BaCo2B2 (I4/mmm), neutral carbon interstitial, 25-atom simulation cell by vdW-DF-cx -> density of states N(E) averaged over approximately EF ± 0.4 eV 0.469 states/eV per atom
Ga2NAs (Cm) by SG4 -> density of states N(E) averaged over approximately EF ± 0.4 eV 0.094 states/eV per atom
Mg6ZnGa (Fmmm), indium on the magnesium site (next to 2 Ga, 8 Mg and 2 Zn), substitution level 1/24 by PBEsol (remark: doubtful: it relaxed to a cell whose proportions differ from the given one's by over 8%) -> density of states N(E) averaged over approximately EF ± 0.4 eV 0.393 states/eV per atom
YCu4P2 (P4_2/mnm), neutral phosphorus-on-copper antisite, 28-atom simulation cell by N12 -> density of states N(E) averaged over approximately EF ± 0.4 eV 0.249 states/eV per atom
ScMnRh2 (Fm-3m), cobalt on the rhodium site, substitution level 1/16 by HSEsol -> density of states N(E) averaged over approximately EF ± 0.4 eV 0.326 states/eV per atom, spin polarization ratio near the Fermi energy -15.43 %, net spin magnetisation per cell 39.05 μ_B, maximum site-projected spin moment 4.288 μ_B
La2NiCu3Si4 (P-4m2), zinc on the copper site (site 1 of 3), substitution level 1/9 by PBEsol -> density of states N(E) averaged over approximately EF ± 0.4 eV 0.352 states/eV per atom
Sc4AsS3 (I4/mmm) by r2SCAN -> density of states N(E) averaged over approximately EF ± 0.4 eV 0.473 states/eV per atom
Ba2Ca7 (P-31m), hafnium on the calcium site (next to 6 Ba and 6 Ca), x_Hf = 14.3% by optB88-vdW -> density of states N(E) averaged over approximately EF ± 0.4 eV 1.622 states/eV per atom